## Cu2HgSiS3Te [Cm]
r²SCAN results
computed widest gap in the density of states around E$_F$: 0.519 eV
computed E$_{LUMO}$ − E$_{HOMO}$: 0.519 eV

## HfZrZn$_4$ [Immm]
HISS results
computed energy band gap: 0.00 eV

## ZrPt$_3$Se$_5$Te$_3$ [P3m1], Br at the Se position (site 5 of 5), 1 out of 15
MACE-MPA-0 (machine-learned potential) results
remark: doubtful: it includes the strain energy of another functional's geometry
ΔE$_{sub}$: -0.26 eV

## TiVO$_4$ [Imm2]
SOGGA results
computed energy band gap: 0.00 eV

## AlB2-type magnesium diboride, C at the B position, 1 out of 48
GGA-PBEsol results
DOS near E$_F$ (about ±0.4 eV): 0.218 states/eV per atom

## Ti$_5$Sb$_3$(101) surface [I4/mcm], t$_{film}$ = 9.6 Å
DFT-LDA results
work function φ: 3.98 eV

## CrGe$_2$F$_6$ [P$\bar{1}$], neutral Cr vacancy, relative to the pure elements, supercell of 36 atoms
BEEF-vdW results
remark: doubtful: it includes the strain energy of another functional's geometry
formation energy E$_f$: 0.10 eV

## Ta$_3$Mn(110) surface [P4/mmm], t$_{film}$ = 8.8 Å
GGA-PBEsol results
γ$_{surf}$: 2.84 J/m^2